| Crystal | Space group | Case | Method | Remark | Electron affinity χ [eV] |
|---|---|---|---|---|---|
| Co₂SeO₃F₂(001) | Pnma | outermost layer Se, subsurface 2 O (out of O₂F₂), 2 F (out of O₂F₂), O and 4 Co, from the bulk band edges | DFT-HSE06 | - | 2.41 |
| Mn₅O₈(100) | C2/m | outermost layer Mn, subsurface 4 O, from the bulk band edges | r2SCAN+U | - | 3.24 |
| SnGa₄Sb₂Se(001) | I4̄2m | outermost layer a half layer of Ga, subsurface SnSe, from the bulk band edges | r2SCAN+rVV10 | - | 4.15 |
| PdAs₂F₁₂(001) | P1̄ | outermost layer F, subsurface F, F and As, from the bulk band edges | DFT-HSE06 | - | 6.96 |
| ordered Mg₀.₇₅Zn₀.₂₅Te(210) | P4̄3m | outermost layer a half layer of MgZn, subsurface Te, from the bulk band edges | r2SCAN+rVV10 | - | 3.68 |
| Cr2(CN2)3 | R-3c | (01-12) surface, ending in N over C, from the bulk band edges | DFT-r2SCAN | - | 4.37 |
| Ge4Te3Se | R3m | (11-20) surface, ending in half a plane of Te over Ge, from the bulk band edges | r2SCAN+rVV10 | - | 4.22 |
| orthorhombic Mo₃Y₂O₁₂(100) | Pbcn | outermost layer O, subsurface O and MoO, from the bulk band edges | DFT-HSE06 | - | 3.70 |
| ordered Mg₀.₅Hg₀.₂₅Zn₀.₂₅S(102) | I4̄2m | outermost layer Mg₂HgZnS₄, subsurface Mg₂HgZnS₄, from the bulk band edges | DFT-r2SCAN | - | 4.28 |
| calcite-type VBO3 | R-3c | (10-14) surface, ending in O over VBO, from the bulk band edges | r2SCAN+U | - | 4.72 |
| marcasite-type RuP₂(110) | - | outermost layer P, subsurface P and 2 Ru, from the bulk band edges | DFT-HSE06 | - | 5.03 |
| CuAu-ordered Ga₀.₅Al₀.₅N(112) | - | outermost layer GaAlN₂, subsurface GaAlN₂, from the bulk band edges | DFT-r2SCAN | - | 2.83 |
| BeNaAs(112̄4) | P6₃/mmc | outermost layer BeNaAs, subsurface BeNaAs, from the bulk band edges | DFT-r2SCAN | - | 2.80 |
| CaBa₂F₆(001) | Immm | outermost layer a half layer of CaF₂, subsurface 2 F, from the bulk band edges | DFT-HSE06 | - | -0.15 |
| BeZn₂MgO₄(101) | I4̄2m | outermost layer a half layer of Be, subsurface O, from the bulk band edges | DFT-r2SCAN | - | 3.76 |
| KMnF₄·H₂O(101) | C2/c | outermost layer K, subsurface FH, from the bulk band edges | r2SCAN+U | - | 4.10 |
| ordered Hf₀.₅Zr₀.₅O₂(101̄) | P2₁ | outermost layer 2 O, subsurface O, from the bulk band edges | DFT-r2SCAN | - | 1.65 |
| MnZnS₂(112̄0) | P3m1 | outermost layer MnZnS2, subsurface MnZnS2, from the bulk band edges | DFT-r2SCAN | - | 3.58 |
| ordered W₀.₂₅Mo₀.₇₅S₂(0001) | P6̄m2 | outermost layer S, subsurface Mo, S, S, Mo, S, S and Mo, from the bulk band edges | r2SCAN+rVV10 | - | 4.43 |
| InSiS₃(21̄1̄5) | P3̄1m | outermost layer S (out of In₂S₆), subsurface 3 S (out of In₂S₆), Si, In₂S₃ (out of In₂S₆), Si, Si, In₂S₅ (out of In₂S₆) and Si, from the bulk band edges | r2SCAN+rVV10 | - | 5.31 |
| BaTe₂F₁₀(401̄) | C2/c | outermost layer F (out of 3 F), subsurface TeF (out of TeF₂), F (out of TeF₂), 2 F (out of 3 F) and Ba, from the bulk band edges | r2SCAN+rVV10 | - | 2.00 |
| Cd2GeSiAs4 | I-4 | (001) surface, ending in half a plane of As over CdGe, from the bulk band edges | r2SCAN+rVV10 | - | 4.53 |
| TmBi2O4Cl | P4/mmm | (102) surface, ending in O over O and Bi, from the bulk band edges | DFT-HSE06 | 4f levels left out | 3.95 |
| Pt₂PdF₉(112̄) | C2 | outermost layer PtF₂, subsurface F, from the bulk band edges | DFT-HSE06 | - | 7.70 |